At the WC level, the neutral point defect Te_i in CdHgMg2Te4 [I-4] (32-atom simulation cell, with respect to the elemental phases) (remark: doubtful: it includes the strain energy of another functional's geometry) shows a defect formation energy of 1.36 eV.

According to DFT (PBEsol), a neutral Hf vacancy (next to 10 Hf and 3 Te) in Hf3Te [P1] (32-atom cell, Hf-rich) has a defect formation energy of 2.12 eV.

At the r2SCAN+D3(BJ)-ATM level, a neutral Cd vacancy in BeCdSSe [P3m1] (36-atom cell, from the pure elements) shows a defect formation energy of 1.87 eV.

According to HSE06 hybrid DFT, the neutral point defect Vac_Sr in Ir4MgSb3Sr2 [P-4m2] (30-atom simulation cell, with respect to the elemental phases) (remark: doubtful: it includes the strain energy of another functional's geometry) has a defect formation energy of 3.36 eV.

At the r2SCAN meta-GGA level, a neutral Cu interstitial in Sc5SbBi4 [Immm] (30-atom cell, from the pure elements) shows a defect formation energy of 0.49 eV.

According to DFT-LDA, the neutral point defect Si_Co (next to 8 Si) in Co3MoSi5 [I-4m2] (36-atom simulation cell, with respect to the elemental phases) (remark: doubtful: it includes the strain energy of another functional's geometry) has a defect formation energy of 2.33 eV.

According to HSE06 hybrid DFT, the neutral point defect Vac_Nb (site 3 of 3) in Nb5Ru [P4/mmm] (supercell size: 24 atoms, chemical potential limit: Nb-rich) (remark: doubtful: it includes the strain energy of another functional's geometry) has a defect formation energy of 3.51 eV.

At the r2SCAN meta-GGA level, a neutral Na vacancy in Rb2NaAsF6 [Fm-3m] (40-atom cell, from the pure elements) (remark: doubtful: it includes the strain energy of another functional's geometry) shows a defect formation energy of 4.60 eV.